First-principles data

| formula | system | method | remark | result |
|---|---|---|---|---|
| N replacing O near the interface of an amorphous HfO₂ layer on amorphous InGa₃Zn₂O₈ | d = 1.1 Å from interface 1 into a-HfO₂, local coordination 3 × Hf | DFT-r2SCAN | one site in one model; includes a wider rearrangement of the stack; not converged with the cell's size; the same calculation in HSE06 missed its lab check | transition level above valence band of amorphous InGa3Zn2O8 (+5/+4) 1.26 eV; transition level above valence band of amorphous InGa3Zn2O8 (+4/-1) 1.55 eV |
| W on Ga's site near the interface of amorphous Al2O3 on amorphous InGa3Zn2O8 | 0.6 Å into the amorphous InGa3Zn2O8 from interface 1 | DFT-r2SCAN | one site in one model; one charge is only metastable; includes a wider rearrangement of the stack; an unsure charge correction | transition level above valence band of amorphous InGa3Zn2O8 (+3/+2) 4.24 eV; transition level above valence band of amorphous InGa3Zn2O8 (+3/+1) 3.20 eV |